When amorphous W40Ti32Zr28 is calculated with r²SCAN (remark: a learned potential made the glass), the density (d) is 10.31 g cm⁻³, the average coordination number is 12.6, the bond length averaged over all bonds is 2.984 Å and the energy of formation ΔE_f is 0.205 eV/atom.

When amorphous Al33La30Hf28Zr9 oxide is calculated with r²SCAN (remark: a learned potential made the glass), the ε(0) is 18.0.

When amorphous TiO2-Nb2O5-Al2O3 (molar ratio 52.9:24.3:22.8) is calculated with r²SCAN+rVV10 (remark: a learned potential made the glass), the density (d) is 3.873 g cm⁻³, the tensile modulus is 98.6 GPa, the average coordination number of the cations is 5.21, the bond length averaged over all bonds is 1.903 Å and the energy of formation ΔE_f is -3.09 eV/atom.

When amorphous Y30Ta26Ti26Hf18 oxide is calculated with r²SCAN+rVV10 (remark: a learned potential made the glass), the density (d) is 6.616 g cm⁻³, the tensile modulus is 119 GPa, the average coordination number of the cations is 6.25, the bond length averaged over all bonds is 2.112 Å and the energy of formation ΔE_f is -3.49 eV/atom.